Simulation summary

When unstrained AlP (zincblende, F-43m) is measured, the smallest direct gap is 3.63 eV (at zone centre, extrapolated to 0 K).
Q: What does HSE06 give for zinc-blende AlP (F-43m) (+2.4% biaxial strain in the (110) plane, other dimensions held)?
A: The theoretical lowest direct band-gap energy E_dir is 3.433 eV.